CaTi₂WO₈ (0 1 0) surface [C2/m], 9.6 Å slab
functional: DFT-HSE06
conduction band minimum below the vacuum level: 4.73 eV

V₈Sn (1 0 1) surface [I4/mmm], 5.8 Å slab
functional: N12
work function: 3.46 eV